Computed values

An ultrathin sheet of ordered Hf0.5Ti0.5Se2 (uniaxially strained by +1% along a shortest lattice vector) was studied in DFT-LDA, where its work function equals 5.6 eV.